Calculated properties

LDA on r2SCAN+rVV10 geometries run on unsupported 6-cation-layer (111) slab cleaved from ferroelectric o-Hf₀.₅Zr₀.₅O₂ (Pca21), polar axis c, Hf and Zr in alternate planes, with 1 × (OH⁻ added on the positive face and H⁺ added on the negative face), doped with 1 Sr for Hf and 1 O vacancy per 45 Å² cell, dopants in the middle layers (remark: not checked against measurements; the doped film is only metastable; includes a rearrangement of a face) finished: E_sol vs. SrO (rock salt, consumed) and HfO₂ (monoclinic, released) = 0.790 eV per Sr